{"formula": "OSG (SiCOH) with one methyl group per three Si atoms (modeled as Si30C10O55H30)", "case": "reaction Si-O + H2 → Si-H + H-O of one molecule with one Si-O bond, unreacted molecule beside one Si–O bond (1.63 Å, chosen for a low saddle-point energy), Si under attack 4-fold coordinated by O, leaving O 2-fold by Si at 126° to the bond", "xc": "r2SCAN+rVV10", "remark": "the glass is a bond-switching model", "distance from the attacked Si to the leaving O [Å]": 1.63, "distance from the attacked Si to the molecule's attacking H [Å]": 5.15, "distance from the molecule's attacking H to the transferred H [Å]": 0.75, "distance from the leaving O to the transferred H [Å]": 4.52}